Al2AsBP2 in I-4m2 was studied in PET-OMAD-S (machine-learned potential), where its bulk modulus equals 96 GPa.